cyclo[C(C(C)(CH2))CH(O)CC(C)CHCH] adsorbed on Ru(0001)
functional: r2SCAN+rVV10//rev-vdW-DF2
remark: the same calculation in rev-vdW-DF2 missed its lab check
formation energy w.r.t. CH4(g) + H2O(g) + H2(g): 12.44 eV